Simulation summary

Within GGA-PBEsol, Na4CuPdF8 (space group P-1) is found to have an average volume per atom of 12.8 A^3/atom. ScInN2 (space group R-3m) (-4.5% axial strain in the [0001] direction) was studied in optB88-vdW, where its average volume per atom equals 12.0 A^3/atom.